Calculations on a Zn atom (bonded to 4 O; 3.90 Å from the defect) at an O vacancy (charge +2; the missing O was bonded to 2 Ga and 1 Zn; nearest metals Zn at 1.5 Å, Ga at 2.1 Å, Ga at 2.9 Å, Zn at 3.1 Å and Ga at 3.3 Å) in amorphous gallium-zinc oxide (1:1 Ga:Zn) with LAK on r2SCAN geometries (remark: such values missed their lab check; a learned potential made the glass; includes a lasting rearrangement of the glass) yield a ⁶⁷Zn C_Q of 37.1 MHz. Calculations on a Zn atom (bonded to 4 O; 3.34 Å from the defect) at interstitial H (charge -1; as H on metal; nearest metals Zn at 1.7 Å, Zn at 2.0 Å, Zn at 2.4 Å, Zn at 2.5 Å and Zn at 2.9 Å) in amorphous gallium-zinc oxide (1:5 Ga:Zn) with LAK on r2SCAN geometries (remark: such values missed their lab check; a learned potential made the glass; usually not the lowest form at this charge) yield a ⁶⁷Zn C_Q of 24.8 MHz. With LAK on r2SCAN geometries, we obtain for a Zn atom (bonded to 4 O; 2.40 Å from the defect) at an O vacancy (charge +2; the missing O was bonded to 2 Ga and 2 Zn; nearest metals Ga at 1.9 Å, Zn at 2.4 Å, Ga at 2.4 Å, Zn at 2.5 Å and Zn at 3.6 Å) in amorphous InGaZnO_x (In/Ga/Zn molar ratio 2/1/3) (remark: such values missed their lab check; a learned potential made the glass; includes a lasting rearrangement of the glass) a ⁶⁷Zn C_Q of -21.3 MHz. With r²SCAN, we obtain for a Zn atom (bonded to 4 O; to 5 O without the defect; 3.23 Å from the defect) at interstitial H (charge -1; as H on metal; nearest metals Zn at 1.6 Å, Zn at 1.7 Å, Zn at 2.9 Å, Zn at 3.2 Å and Zn at 3.2 Å) in amorphous indium-zinc oxide (1:5 In:Zn) (remark: such values missed their lab check; a learned potential made the glass; usually not the lowest form at this charge; includes a lasting rearrangement of the glass) a ⁶⁷Zn C_Q of -19.9 MHz and a quadrupolar asymmetry of 0.33. With r²SCAN, we obtain for a Zn atom (bonded to 3 O; to 4 O without the defect; 1.79 Å from the defect) at an O vacancy holding one H (charge -1; as H on metal; the missing O was bonded to 4 Zn; nearest metals Zn at 1.8 Å, Zn at 1.8 Å, Zn at 2.0 Å, Zn at 2.2 Å and Ga at 3.1 Å) in amorphous Ga-Zn oxide (Ga:Zn = 1:2) (remark: such values missed their lab check; a learned potential made the glass; it may ionize in a larger cell; metals trap two of the electrons, and in HSE06 such forms are almost never as stable as charge +1) a ⁶⁷Zn C_Q of -21.9 MHz and a quadrupolar asymmetry of 0.30. With r2SCAN with semicore states, we obtain for a Zn atom (bonded to 4 O at 1.98 to 2.03 Å) in amorphous InGaZnO_x (In/Ga/Zn molar ratio 1/3/6) (defect-free, quenched sample 8) (remark: such values missed their lab check; a learned potential made the glass) a ⁶⁷Zn C_Q of -15.8 MHz. Calculations on a Zn atom (bonded to 4 O at 1.87 to 2.09 Å) in amorphous indium-zinc oxide (1:2 In:Zn) (defect-free, quenched sample 5) with LAK on r2SCAN geometries (remark: such values missed their lab check; a learned potential made the glass) yield a ⁶⁷Zn C_Q of -23.4 MHz.